At the DFT-HSE06 level, a neutral vacancy on the O sublattice (next to 1 Li and 1 Ru) in Ba4 Li1 O12 Ru3 in Im-3m, cubic (40-atom cell) (remark: not the ground state; doubtful: the cells may be in different spin or electronic states, so their differences needn't come from the stated change) shows a net spin moment of the cell of 4.002 μB and a largest spin moment on one atom of 1.901 μB.